Simulation summary

hexagonal dititanium trisulfide in P63/mmc | r²SCAN | mass per unit volume: 3.45 g/cc | energy relative to competing phases: 95 meV atom⁻¹ | cohesive energy of the solid: 5.19 eV per atom | electronic density of states at the Fermi level N(EF): 0.40 per eV per atom; vs experimental value: Ti2S3 (phase not stated): density 3.56 g/cm³ (298 K)
marcasite-type ruthenium diarsenide | r²SCAN | shear modulus: 119 GPa | Young's modulus (Y): 288 GPa
Ca18HfSn11O42 in P1 | r²SCAN | mass per unit volume: 5.08 g/cc | energy relative to competing phases: 26 meV atom⁻¹ | cohesive energy of the solid: 5.45 eV per atom
trigonal CaMg2B14C6N8 in P-3 | r²SCAN | mass per unit volume: 2.35 g/cc | cohesive energy of the solid: 6.37 eV per atom
K4In4Ta5W3O24 in R3m | r²SCAN (remark: the magnetic order is undecided) | magnetic moment per atom: 0.0 μB per atom
tetragonal Fe2Pt in I41/amd | r²SCAN | magnetic moment per atom: 2.1 μB per atom
ReOs3Ir3 in Pbcm | r²SCAN | mass per unit volume: 22.37 g/cc | energy relative to competing phases: 17 meV atom⁻¹ | cohesive energy of the solid: 7.71 eV per atom | electronic density of states at the Fermi level N(EF): 0.66 per eV per atom
Sc6AgPb in P-6m2 | r²SCAN | shear modulus: 36 GPa | Young's modulus (Y): 91 GPa
Ti3Pt2B4 in P-3m1 | r²SCAN | heat of formation: -0.9 eV per atom
Ti8Al2SbN4 in Pmm2, no spin | r²SCAN | average volume per atom: 14 Å3/atom
(100) monoclinic CaSi4O9 surface in C2/m | r²SCAN | specific surface energy: 0.5 J/m²
Ba2HfS5 in P2 | HSE06 | calculated energy gap: 1.1 eV
NbMo2ZnN in P4/nmm | PBEsol | magnetic moment per atom: 0.0 μB per atom
triclinic BiCu16Zn7GaGe7S32 in P1 | r²SCANh | heat of formation: -0.6 eV per atom
orthorhombic K4RuSb3F24 in Pmmm | r²SCAN (remark: the magnetic order is undecided) | magnetic moment per atom: 0.1 μB per atom
rhombohedral La4FeAl3O12 in R-3c, ion: H, by: interstitial, directions: 3 | r²SCAN+U (on a learned potential's structures, which DFT didn't relax again where its forces were small, with any size correction from that potential's own relaxations) | 3D migration barrier of interstitial H: 0.34 eV
cubic LiIrIn2 in Fm-3m | r²SCAN | heat of formation: -0.4 eV per atom
trigonal Al2GeS4 in P-3m1 | r²SCAN+rVV10 | average volume per atom: 21 Å3/atom
Tl15Sr16AuBr32Cl16 in P2 | r²SCAN+rVV10 | shear modulus: 9 GPa | Young's modulus (Y): 24 GPa
monoclinic Ni2Cu49Ge6 in Cm | r²SCAN | average volume per atom: 12 Å3/atom
cubic SnSi7 in P-43m | r²SCAN | heat of formation: 0.1 eV per atom
cubic copper(II) aluminate in Fd-3m, bands: r2scan, kelvin: 600 | r²SCAN+DMFT on the frontier bands at 600 K, paramagnetic | calculated electronic gap of the paramagnetic phase from dynamical mean-field theory applied to the frontier bands: 3.4 eV | persistent local magnetic moment along one axis in the paramagnetic state (frontier-band DMFT): 1 μ_B
monoclinic BiIn2O3F3 in P21/c | G0W0 with spin-orbit coupling | calculated energy gap: 4.0 eV
cubic Li3Ni2Zn8 in I-43m | RPBE (remark: relaxed again to a volume 9% larger than its try's) | H adsorption energy (RPBE): -0.45 eV